First-principles data

[RPBE ΔSCF on r²SCAN+rVV10 geometries] bare RuAl (110) substrate, surface Ru atom (bonded to 6 Al and 4 Ru, and to 2 C and Co of the adsorbate; 0.1 Å above the adsorbate-free surface's top heavy atom) beside reacted dicobalt hexacarbonyl tert-butylacetylene (split into C10H9Co2O4 (on Al and Ru), 2 × CO (on Ru) and H (on Ru)), surface coverage 1.00 nm⁻² (remark: its lab check passed, but had no case like this; other products may be lower): Ru 3d5/2 CLS relative to the substrate component = 0.68 eV